- Pd6Sb2P in P-62m, (10-10) surface, 12.0 Å film: r²SCAN+SOC computed energy gap 0.0 eV